Computed values

compound, space group, theory, result
HfWN2, P-6m2, PET-OMat-S (machine-learned potential), Voigt–Reuss–Hill shear modulus 190.1 GPa; E_Hill 472.6 GPa; C11 561.0 GPa; C12 146.6 GPa; C13 185.6 GPa; C33 608.5 GPa
BiSb3S3Te3, Cm, PET-MAD-S 1.6+D3(BJ) (machine-learned potential), Voigt–Reuss–Hill shear modulus 9.64 GPa; E_Hill 25.54 GPa; isotropic Poisson ratio (VRH) 0.324
Nb3CN2, P6322, PET-OMAD-S (machine-learned potential), Voigt–Reuss–Hill shear modulus 166.8 GPa; E_Hill 421.9 GPa; frequency of the highest optical mode at Γ in the computed cell 741.1 cm-1; mixing energy relative to NbN and NbC in the P63/mmc structure -31.81 meV/atom
Pb6SSe2Te3, C2/m, PET-OMat-S (machine-learned potential), Voigt–Reuss–Hill shear modulus 20.02 GPa; E_Hill 52.10 GPa; isotropic Poisson ratio (VRH) 0.301; longitudinal sound speed in the polycrystalline material 2.999 km/s; aggregate shear-wave velocity V_S 1.600 km/s; θ_D^el 167.4 K